Simulation summary

[r²SCAN on HSE06 geometries] GaN, Os on the Ga site, charge +3, spin 1, about C3v symmetry, nucleus: Os with 4 N at 1.86 to 1.88 Å, part of the defect and with the most spin (remark: transition-metal guests' couplings missed their lab check; the orbital term is left out, and may be large; the isotropic part lacks core polarization; in a test radical the isotropic part was over 25% off the all-electron value): ¹⁸⁹Os anisotropic hyperfine parameter b (A∥ = a + 2b) = 4.77 MHz